Simulation summary

At the PBE+D3(BJ) level, orthorhombic Bi5 Ga1 In5 Sb1 [Pmm2] (uniaxially strained by -1% along [010]) shows an electronic DOS in a window of about ±0.4 eV centered on the Fermi energy of 0.348 states/eV per atom, an E(ε) − E(0) of 0.472 meV per atom and a uniaxial stress (tension positive) of -0.495 GPa.

According to RPBE+SOC, hexagonal Ga3 N2 P1 [P6$_{3}$mc] has an electronic DOS in a window of about ±0.4 eV centered on the Fermi energy of 0.059 states/eV per atom.

According to PBEsol, monoclinic W$_{3}$MoTe$_{8}$ (tungsten molybdenum telluride) [Pm] (biaxial ε$_{∥}$ = +2%, (001) plane) has an electronic DOS in a window of about ±0.4 eV centered on the Fermi energy of 0.331 states/eV per atom.

According to PBEsol, orthorhombic C3 Mo2 N4 Ti5 [Imm2] (+3% (100) biaxial strain, out-of-plane dimension fixed) (remark: doubtful: the average over energy may be far from the value at the Fermi level itself, and can even change the other way) has an electronic DOS in a window of about ±0.4 eV centered on the Fermi energy of 0.450 states/eV per atom.

At the SCAN level, monoclinic C3 Ge1 Si2 [C2/m] shows an electronic DOS in a window of about ±0.4 eV centered on the Fermi energy of 0.166 states/eV per atom.

At the r2SCAN level, rock-salt HgS [Fm-3m] (started as R3m) shows an electronic DOS in a window of about ±0.4 eV centered on the Fermi energy of 0.321 states/eV per atom.

At the GFN1-xTB (tight binding) level, TaW3Se8 [Pmm2] (+3% biaxial strain in the (010) plane) shows an electronic DOS in a window of about ±0.4 eV centered on the Fermi energy of 0.277 states/eV per atom, an E(ε) − E(0) of 19.43 meV per atom and an average in-plane stress (tensile positive) of 5.343 GPa.

At the PBE level, monoclinic Ag1 Al1 O12 Sb4 [P2/m] (remark: doubtful) shows an electronic DOS in a window of about ±0.4 eV centered on the Fermi energy of 0.061 states/eV per atom.

According to PBE, orthorhombic Mo₃ReS₈ [No. 25] (-1.5% biaxial strain in the (010) plane) has an electronic DOS in a window of about ±0.4 eV centered on the Fermi energy of 0.227 states/eV per atom.

According to SCAN, orthorhombic WMo$_{3}$N$_{4}$ (tungsten molybdenum nitride) [Fmm2] has an electronic DOS in a window of about ±0.4 eV centered on the Fermi energy of 0.421 states/eV per atom.

At the vdW-DF-C09 level, hexagonal Nb2 S3 Se1 [P$\bar{6}$m2] (P3m1 atomic arrangement with 15% mixed pairs) (remark: doubtful) shows an electronic DOS in a window of about ±0.4 eV centered on the Fermi energy of 0.700 states/eV per atom.

According to PBEsol, monoclinic Br1 Mn2 P1 [Cm] ([100] axis strained by +2%, remaining dimensions unchanged) has an electronic DOS in a window of about ±0.4 eV centered on the Fermi energy of 0.389 states/eV per atom and a largest local spin magnetic moment μ$_{spin}$ of 3.722 μ_B.

At the PBE level, Fe2TiO4 [Fd-3m] shows an electronic DOS in a window of about ±0.4 eV centered on the Fermi energy of 0.468 states/eV per atom, a DOS spin polarization near E$_{F}$ of -99.82 % and a largest local spin magnetic moment μ$_{spin}$ of 3.376 μ_B. In the lab, Fe2TiO4 (phase not stated) shows an ordered moment of 4.2 μB (for Fe, 4.2 K).

According to PBE+D3(BJ), pyrite-type IrTe$_{2}$ has an electronic DOS in a window of about ±0.4 eV centered on the Fermi energy of 0.654 states/eV per atom.

According to LDA, W2MoO9 [P4/mmm] has an electronic DOS in a window of about ±0.4 eV centered on the Fermi energy of 0.134 states/eV per atom.

At the PBEsol level, orthorhombic intermetallic Ni$_{5}$Co$_{3}$Al$_{8}$ [Pmmm] shows an electronic DOS in a window of about ±0.4 eV centered on the Fermi energy of 0.506 states/eV per atom, a DOS spin polarization near E$_{F}$ of 0.37 % and a largest local spin magnetic moment μ$_{spin}$ of 0.521 μ_B.